Calculated properties

Within PET-OMat-S (machine-learned potential), In₄CuSb₄S (space group R3m, No. 160) is found to have a formation enthalpy of -0.03 eV per atom.

Within PET-OMat-S (machine-learned potential), MoIr (space group P4/mmm) is found to have a wavenumber of the lowest-lying optical phonon at the Brillouin zone centre (negative if imaginary) of 134.4 cm⁻¹.